Simulation summary

Compound  Symmetry  System  Method  Result
Zr2NiGeSi  C2/m  -  PBEsol  cell volume per atom 16.1 Å³/atom
orthorhombic Ta3Nb2Fe  Cmmm  spin-restricted  HSE06  average DOS within approximately ±0.4 eV of the Fermi level 0.703 states/eV per atom